Compound; System; Method; Remark; Electron binding energy of occupied level 25, numbered downward from the highest with degenerate levels taken together [eV]; Electron binding energy of occupied level 26, numbered downward from the highest with degenerate levels taken together [eV]
gaseous GaCl2(NMe3); name: dichloro(trimethylamine)gallium; G0W0@ωB97X-D3(BJ)//ωB97X-D3(BJ); not checked against measurements; 26.2; 30.2